{"compound": "HoTcAl", "space_group": "Imma", "system": "ion: Tc, by: vacancy, directions: 1", "method": "a learned potential (on structures that it relaxed and DFT didn't)", "diffusion barrier of technetium vacancies along the easiest route, computed with a machine-learning force field (MLFF) [eV]": 1.33}